First-principles data

triclinic O4PdSc2 [P-1]; DFT (r2SCAN); E_f -2.79 eV atom⁻¹
trigonal dithallium sulfide [P-3m1], (01-13) surface plane; r²SCAN+rVV10; surface energy γ 0.24 J/m^2
orthorhombic AgBaTe3Y [Cmcm]; r²SCAN+rVV10; theoretical bandgap energy 1.01 eV
UNb3 [R-3m]; DFT (r2SCAN) (remark: the magnetic order is undecided); total magnetic moment per atom 0.10 μ_B/atom
rhombohedral InLi4O2 [R-3m]; DFT (r2SCAN); mass density 3.55 g/cm3; signed distance to the hull of all other phases (positive above) 128 meV/atom; atomisation energy per atom 3.63 eV atom⁻¹; total DOS at the Fermi energy 0.11 per eV per atom
hexagonal CoGePd [P-62m]; DFT (r2SCAN); total magnetic moment per atom 0.00 μ_B/atom
triclinic GeSTe [P-1]; r²SCAN+rVV10; E_f -0.22 eV atom⁻¹
CuMgNi2O4 [C2/m]; r²SCAN+U; mass density 5.97 g/cm3; signed distance to the hull of all other phases (positive above) 36 meV/atom
hexagonal tungsten triselenide [P63/mcm]; r²SCAN+rVV10; total magnetic moment per atom 0.00 μ_B/atom
MnFeGa2Rh4O12 [P-6m2]; hybrid DFT (HSE06); mass density 6.85 g/cm3
tetragonal aluminum orthophosphate [I41]; DFT (r2SCAN); shear modulus 15 GPa; E 38 GPa [lab value: AlPO4 (berlinite, P3121): shear modulus = 33 GPa (single crystal, 298 K, isotropic average)]
rhombohedral barium silicofluoride [R-3m]; derived from diffusion Monte Carlo on cohesion (with LDA's fixed nodes) and from the RPA on formation and cohesion (on r²SCAN's orbitals); RPA underbinding in the cohesive energy 0.31 eV atom⁻¹
triclinic Cr2RuS5 [P-1]; r²SCAN+rVV10; mass density 4.74 g/cm3; signed distance to the hull of all other phases (positive above) 54 meV/atom; atomisation energy per atom 4.58 eV atom⁻¹
NaSbBrF3 [R32]; the RPA on formation and cohesion (on r²SCAN's orbitals); RPA formation energy -2.15 eV atom⁻¹; E_coh (RPA) 3.33 eV atom⁻¹
Ca5Cr3O13 [P63/m], (10-11) surface; DFT (r2SCAN); workfunction 3.88 eV
monoclinic CrNb4S16Ta18V [Pm]; r²SCAN+rVV10 (remark: the magnetic order is undecided); largest atomic magnetic moment 1.86 μ_B; net magnetization 0.01 T; abs(P(EF)) 77 %; energy advantage of parallel spin alignment over the best alternative arrangement 1.3 meV per magnetic atom
CoNiSi4 [R-3m]; DFT (r2SCAN); mass density 5.03 g/cm3; signed distance to the hull of all other phases (positive above) -25 meV/atom; atomisation energy per atom 5.10 eV atom⁻¹; total DOS at the Fermi energy 0.17 per eV per atom
BaHgGe2O6 [C2/c]; DFT (r2SCAN); cell volume per atom 16.0 Å³/atom
LaAg3SnO5 [P21/c]; r²SCAN+rVV10; E_f -1.60 eV atom⁻¹
triclinic P2S12Sc2SiZr [P-1]; r²SCAN+rVV10; mass density 2.73 g/cm3; signed distance to the hull of all other phases (positive above) 17 meV/atom; atomisation energy per atom 4.65 eV atom⁻¹
MnAlZrO5 [P21/c]; r²SCAN+U; cell volume per atom 10.3 Å³/atom
monoclinic MnNb4S16Ta19 [Pm], double counting: fixed, bands: pbesol, kelvin: 600; PBEsol+DMFT at 600 K with a fixed double counting; relative DMFT spectral weight of the magnetic ions at the poorer gap edge (taken as 0 for no gap or a gap set by a wide band) 0.00 %
monoclinic HfO6Sn2Zr [Pc]; r²SCAN+rVV10; mass density 6.69 g/cm3; signed distance to the hull of all other phases (positive above) 55 meV/atom; atomisation energy per atom 6.50 eV atom⁻¹
LaAlSiS5 [C2/c]; r²SCAN+rVV10; theoretical smallest valence-to-conduction band separation at the same k-point 2.83 eV